Calculated properties

Crystal & System & Method & Remark & Log10 of the forward rate constant in s⁻¹ (200 °C) & Log10 of the forward rate constant in s⁻¹ (300 °C) & Log10 of the forward rate constant in s⁻¹ (400 °C) \\
\hline
reaction Ru(cyclo[CH2CHCHCHCHCH])(cymene)* → Ru(cymene)* + cyclo[CH2CHCHCHCHCH]* on Ru(0001) & cymene: p-cymene & harmonic transition-state theory on optB88-vdW//rev-vdW-DF2 & the same calculation in rev-vdW-DF2 missed its lab check on barriers; an adsorbate's ring lies on the surface, and has nearly left its metal; the barrier may be far too high, as the path may not begin at the reactant's lowest pose; no saddle, as the path falls straight to the products & 3.6 & 5.3 & 6.5 \\